First-principles data

[r²SCAN] Ba2CuAgGe6 [Amm2]: density ρ = 6.620 g/cm³, mean NN distance = 2.724 angstrom, cell parameter a = 6.515 angstrom, lattice parameter b = 6.542 angstrom, unit-cell parameter c = 10.38 angstrom, mean bond length at the Cu site for 5-fold coordination = 2.510 angstrom